Compound; Space group; Case; Functional; Remark; Electron effective mass [electron masses]
Ba2ZrTiO6; P4/mmm; -3% biaxial strain in the (001) plane; GGA-PBE; -; 0.62
Mg2Zn3O5; I-4m2; +1.5% uniaxial strain along [001]; GGA-PBEsol; doubtful: the differences between the cells may be largely numerical noise or rounding; 0.23